Computed values

* As2 Ir1 Ni1 Se2(001) surface [P21], spin-restricted: r2SCAN work function 5.04 eV
* Ta2 Te3(001) surface [C2/m]: r2SCAN+D4 work function 4.78 eV
* Ta2OsIr4Pd [P4/mmm], (112) surface: r2SCAN work function 5.21 eV
* β-PtO2(110) surface [Pnnm]: r2SCAN work function 7.03 eV
* B1 Co2 Mn1(021) surface [Pnma]: r2SCAN work function 4.39 eV
* Ag2 Sb1 Tb5(311) surface [Fmmm]: r2SCAN+rVV10 work function 3.04 eV
* Hf4 N3 P2(0001) surface [R-3m]: r2SCAN work function 5.17 eV
* Co2Pt2N [I4/mmm], (112) surface: r2SCAN work function 5.22 eV
* Au2 Pt1 Y1(001) surface [Pmmn]: r2SCAN work function 4.67 eV
* LaPtAuSn2 [P21/m], (011) surface: r2SCAN work function 3.39 eV
* Li3Ni2 [R-3m], (10-11) surface: PBEsol work function 2.74 eV
* Al2 Ge1 Ti1(112) surface [I4/mmm]: r2SCAN work function 4.17 eV
* Au3 Cu6 Ge1(100) surface [P21/m]: r2SCAN work function 4.67 eV
* Ba2Bi [I4/mmm], (112) surface: r2SCAN+rVV10 work function 2.48 eV
* Ni2 Sn1 Zr2(201) surface [P4/mbm], spin-restricted: r2SCAN work function 3.92 eV
* Ac3 B1 C2 N1(110) surface [P2/m]: r2SCAN work function 1.82 eV
* As7 Re3(411) surface [Im-3m]: r2SCAN+rVV10 work function 4.85 eV
* InTe3 [P4/nmm], (114) surface: r2SCAN+rVV10 work function 4.41 eV
* Ti12O23 [C2/m], (001) surface: r2SCAN work function 5.06 eV
* Hg3Ti6N4 [P63/mmc], (0001) surface: r2SCAN work function 4.57 eV
* Ac2 Pd6 Si1(110) surface [Pmmn]: LDA work function 4.06 eV
* AcRh2Si2 [P21/c], (100) surface: r2SCAN work function 4.44 eV
* Ni1 Pd3 Si4(001) surface [P21/m], spin-restricted: r2SCAN work function 4.67 eV
* Bi3 O1 Te3(10-12) surface [P63/m]: r2SCAN+rVV10 work function 4.17 eV